DFT results

* hydroxylated wurtzite ZnO(0001) surface with 5.6 OH per nm² in bridge sites, surface Zn atom (bonded to 4 O, and to F of the adsorbate; 1.1 Å below the adsorbate-free surface's top heavy atom) beside intact adsorbed ClF3, at a coverage of 0.92/nm²: PBEsol ΔSCF on r²SCAN+rVV10 geometries (remark: its lab check passed, but had no case like this; the slab has an unscreened polarization field; partly dissociated, with a bond stretched by over 18%; the slab's own field lowers the top's lines by roughly 0.2 eV against the substrate's; at best metastable, as a reacted form is lower; a bond of the surface opens) Zn 2p3/2 chemical shift referenced to the substrate's own Zn 2p3/2 line 0.17 eV